Calculated properties

Calculations on substitutional S on Si site 3 (6 Ti and 2 Si neighbors) in layer 1 of the a-Ti0.50Si0.50/Si interface (sample 11) with HSE06+SOC yield an impurity segregation energy from the bulk of -2.87 eV and an electron barrier height shift of 0.169 eV. With r2SCAN meta-GGA, we obtain for a Σ5(210) copper grain boundary with fluorine occupying interstitial position 2 a segregation energy normalised per defect of -1.05 eV, a γGB of -0.16 J m-2, an excess volume ΔV/A of 1.15 Å and an area-specific resistance (ASR) of 1.479 fΩ m². Calculations on the B-for-Si substitution at plane 5, site 1 (4-fold coordinated by Si) in a-Ti0.50Si0.50-on-Si contact sample 26 with r²SCAN (VASP, relaxed, k points: 4) yield an impurity segregation energy from the bulk of -0.61 eV, an electron barrier height shift of 0.841 eV and a dopant-induced volume change of -11.9 Å³. With the mean of r²SCAN and BEEF-vdW, we obtain for oxygen chemisorbed on a one-atom-thick iridium overlayer on the (111) face of palladium at -4 percent strain an O adatom adsorption energy (1/4 ML) of -1.96 eV, a ΔΦ at 1/4 ML of 0.26 eV and an energy to exchange the top two layers with adsorbed oxygen of 0.21 eV per atom. With the mean of r²SCAN and BEEF-vdW, we obtain for O/V(110) at -2% strain an O adatom adsorption energy (1/4 ML) of -5.08 eV, a differential O chemisorption energy (1/4 → 1/2 ML) of -4.40 eV, a differential Ead of O (θ from 1/2 to 1 ML) of -3.33 eV, a ΔΦ at 1/4 ML of -0.21 eV, a perpendicular O vibrational frequency at 1/4 ML of 507 1/cm and an energy to exchange the top two layers with adsorbed oxygen of 0.00 eV per atom. With r²SCAN (VASP, on a learned potential's structure, cutoff ev: 450, mesh ang: 32, semicore: True), we obtain for a Σ19(116) grain boundary in Mo with substitutional S at the loose site a segregation energy normalised per defect of -2.08 eV. With r2SCAN meta-GGA, we obtain for the Ga-doped a-Ti0.50Si0.50/Si contact (wide sample 10, dopant on Si site 10 in the film, next to 4 Ti + 3 Si) a dopant-induced volume change of 1.28 Å³, an energy remaining after the dopant is removed of 0.0017 eV and an absolute residual volume change after dopant removal of 0.95 Å³. Calculations on the In-for-Si substitution at plane 3, site 1 (4-fold coordinated by Si) in a-Ti0.33Si0.67-on-Si contact sample 2 with r²SCAN (our DFT code, on VASP's structure, k points: 4, spin orbit: False) yield an impurity segregation energy from the bulk of -0.4 eV and an electron barrier height shift of 0.200 eV. Calculations on the O-doped Cu Σ3(110) twist GB (dopant on the small-volume substitutional site) with r²SCAN (CP2K, on a learned potential's structure, mesh ang: 28, transmission mesh ang: 130) yield an area-specific resistance (ASR) of 0.604 fΩ m². Calculations on the Pd/Rh/Ir(111) surface (one Pd layer) with adsorbed oxygen with r²SCAN (our DFT code, free layers: 2, k points: 12, layers: 4) yield an O adatom adsorption energy (1/4 ML) of -1.14 eV and a ΔΦ at 1/4 ML of 0.76 eV. With r2SCAN meta-GGA, we obtain for a Σ7(123) molybdenum grain boundary with oxygen replacing the host atom at the small-volume site in a 2-fold cell a segregation energy normalised per defect of -2.08 eV, a γGB of 1.12 J m-2 and an excess volume ΔV/A of 0.420 Å. With HSE06+SOC, we obtain for As in a void on the film side of the a-Ti0.50Si0.50/Si interface (sample 1, site 2, coordinated by 2 Ti and 6 Si) an impurity segregation energy from the bulk of -0.93 eV and an electron barrier height shift of 0.223 eV. Calculations on the Si-doped W Σ3(112) GB (substitution at the compact site) with HSE06 (our DFT code, on a learned potential's structure, mesh ang: 24) yield a segregation energy normalised per defect of -0.38 eV and a γGB of 0.48 J m-2. With LDA (CP2K, on a learned potential's structure), we obtain for a (11-22) grain boundary in Ru with C in hole 1 an area-specific resistance (ASR) of 0.427 fΩ m². Calculations on Si hopping at a roughened (001) Si/SiO2 boundary (path Si⁰→Si²⁺→O, entry 30, r(Si-Si) = 2.35 Å, θ(Si-O-Si) = 144°) with r²SCAN (VASP, relaxed, arrangements: 3) yield a formation energy E_f relative to the atom in bulk crystalline Si of 4.22 eV. With kinetic Monte Carlo on BEEF-vdW (VASP), we obtain for chemisorbed O on 1 ML Pd/Ru(0001) after dosing 1 L of O2 at 700 K an oxygen coverage θO of 0.00 ML. Calculations on As in a void of the film (site 2, with 1 Ni and 6 Si as neighbours) at a contact of amorphous Ni0.50Si0.50 on Si, sample 3 with r2SCAN meta-GGA yield a dopant-induced volume change of 14.2 Å³, an energy remaining after the dopant is removed of 0.00091 eV and an absolute residual volume change after dopant removal of 0.086 Å³. With kinetic Monte Carlo on the mean of r²SCAN and BEEF-vdW, we obtain for chemisorbed O on 1 ML Pd/Au(111) after dosing 10 L of O2 at 450 K an oxygen coverage θO of 0.15 ML. With r2SCAN meta-GGA, we obtain for the rhodium Σ19(331) boundary with S incorporated interstitially at position no. 1 a segregation energy normalised per defect of -1.39 eV, a γGB of -0.15 J m-2 and an excess volume ΔV/A of 0.796 Å. With r2SCAN meta-GGA, we obtain for the Cu Σ5(210) GB with interstitial C (site 2) and substitutional S (large-volume site) a segregation energy normalised per defect of -0.38 eV, a γGB of 0.16 J m-2, an excess volume ΔV/A of 2.06 Å and an area-specific resistance (ASR) of 0.865 fΩ m². Calculations on Rh Σ11(113) GB + Si_Rh at the loose site with r²SCAN (CP2K, on a learned potential's structure, mesh ang: 28, transmission mesh ang: 130) yield an area-specific resistance (ASR) of 0.509 fΩ m². Calculations on the P-for-Si substitution at plane 4, site 1 (4-fold coordinated by Si) in a-Co0.50Si0.50-on-Si contact sample 1 with HSE06+SOC yield an impurity segregation energy from the bulk of -0.83 eV and an electron barrier height shift of -0.660 eV. Calculations on a Σ27(552) grain boundary in Mo with C in hole 2 and S for its tight atom with r²SCAN (VASP, on a learned potential's structure, coarse mesh) yield a segregation energy normalised per defect of -2.41 eV. Calculations on a Σ9(114) grain boundary in W with O in hole 1 with r2SCAN meta-GGA yield a segregation energy normalised per defect of -2.41 eV and an excess volume ΔV/A of 0.470 Å. Calculations on the Se-for-Si substitution at plane 1, site 1 (4-fold coordinated by Si) in a-Ti0.33Si0.67-on-Si contact sample 2 with r2SCAN meta-GGA yield a dopant-induced volume change of 8.91 Å³, an energy remaining after the dopant is removed of 0.00024 eV and an absolute residual volume change after dopant removal of 0.054 Å³. Calculations on oxygen on Tc(0001) at +9% strain with BEEF-vdW (VASP, free layers: 4, k points: 12, layers: 7) yield an O adatom adsorption energy (1/4 ML) of -3.84 eV, a differential O chemisorption energy (1/4 → 1/2 ML) of -3.41 eV and a differential Ead of O (θ from 1/2 to 1 ML) of -2.69 eV. With the mean of r²SCAN and BEEF-vdW, we obtain for O2 on Co(0001), with oxygen at 3/8 ML, away from the pair a barrier to O2 dissociation of 0.00 eV, a dissociative chemisorption energy ΔE_diss of O2 of -2.50 eV and a work function before O2 adsorption of 6.26 eV. Calculations on oxygen on a monolayer of Ru on Os on Pd(111) at +4% strain with PET-MAD (a learned potential) yield an O adatom adsorption energy (1/4 ML) of -3.81 eV, a differential O chemisorption energy (1/4 → 1/2 ML) of -3.39 eV, a differential Ead of O (θ from 1/2 to 1 ML) of -2.68 eV and a perpendicular O vibrational frequency at 1/4 ML of 452 1/cm. Calculations on the Si⁰→Si²⁺→O migration step of Ge in the Si(001)/SiO2 interface structure (entry 38 of model A, with Si–Si = 2.34 Å and ∠(Si–O–Si) = 143°) with HSE06 hybrid DFT yield a formation energy E_f relative to the atom in bulk crystalline Si of 4.79 eV. With kinetic Monte Carlo on BEEF-vdW (VASP), we obtain for oxygen on a monolayer of Pt on Ru(0001), after 30 L of O2 at 400 K an oxygen coverage θO of 0.00 ML. Calculations on substitutional As on Si site 2 (2 Ge and 2 Si neighbors) in layer 2 of the a-Ti0.50(Si,Ge)0.50/Si0.5Ge0.5 interface (sample 12) with r2SCAN meta-GGA yield a dopant-induced volume change of 3.70 Å³, an energy remaining after the dopant is removed of 0.0013 eV and an absolute residual volume change after dopant removal of 0.23 Å³. With PET-MAD (a learned potential), we obtain for oxygen on a monolayer of Pd on Os on Ru(0001) an O adatom adsorption energy (1/4 ML) of -1.83 eV, a differential O chemisorption energy (1/4 → 1/2 ML) of -1.05 eV, a differential Ead of O (θ from 1/2 to 1 ML) of 0.22 eV and a perpendicular O vibrational frequency at 1/4 ML of 461 1/cm.